formula & system & theory & remark & result \\
\hline
hydroxylated (101) face of α-cristobalite (SiO2) bearing 4.9 Q³ silanols per nm² & etch step (*NH)2(*O)SiF + H2O(g) → (*NH)2SiF(OH) + *OH (H2O breaking the Si-O back bond; NH in place of two of the site's O neighbours), in-plane cell area of 1.63 nm² & HSE06-D3(BJ)//r²SCAN+rVV10 with a ωB97M-V cluster correction & r2SCAN+rVV10 missed its lab check on barriers & activation energy Ea with respect to the adsorbed reactant state 2.05 eV; TS energy relative to isolated reactants 1.39 eV; Ea (reverse) 1.15 eV \\
Cr + Mo system (two neutral atoms in free space) & lowest electronic state obtained, classical binary collision, repulsive part of the potential only, energy in the centre-of-mass frame & scalar-relativistic LDA & not checked against measurements & momentum-transfer cross section at 100 eV 3.44 Å²; momentum-transfer cross section at 300 eV 2.30 Å²; momentum-transfer cross section at 1000 eV 1.33 Å²; momentum-transfer cross section at 3000 eV 0.690 Å² \\
clean molybdenum (110) surface & reaction imidazole → N2C3H3* + H* (by N-H scission), supercell area of 1.12 nm² & r²SCAN+rVV10 & - & N–H separation at the saddle point for the bond that breaks 1.38 Å; minimum possible magnitude of the transition state's imaginary frequency 1437 cm⁻¹ \\
the reaction CH3CH2CH3* → CH3CH2CH2* + H* on Al/Rh-terminated RhAl(110) & - & r²SCAN+rVV10//rev-vdW-DF2 & not checked against measurements & reaction energy relative to isolated adsorbed species, without coadsorbate interactions 0.24 eV \\